Compound	Symmetry	Method	Mean atomic volume [A^3/atom]
VYSi	Pnma	r2SCAN meta-GGA	20
Sn2La2O5	P-4m2	r2SCAN+rVV10	18
GaPa6Si	Fm-3m	r2SCAN meta-GGA	22
PbPdNd2	Pmn21	r2SCAN meta-GGA	28
Fe2NiSiO6	P-1	r2SCAN+U	10
Zn3CuMg	P1	r2SCAN meta-GGA	15
Np2NaK3O6	C2/m	r2SCAN meta-GGA	17
ZrSbAs	P4/nmm	r2SCAN+rVV10	21
LaRhGa4Ge2	P4/mmm	r2SCAN meta-GGA	19
GeWTe3	Pnma	r2SCAN+rVV10	27
TiSbCO5	C2/m	r2SCAN+U+rVV10	13
WFe4Ba3KRbO13	P63mc	r2SCAN meta-GGA	15
Cu2SiO4	P42/mcm	r2SCAN+U	11
ZnTc3W3Hf3	P4mm	r2SCAN meta-GGA	17
YPd3Bi3	Pmm2	r2SCAN+rVV10	23
Ta2SiO7	C2	r2SCAN+rVV10	12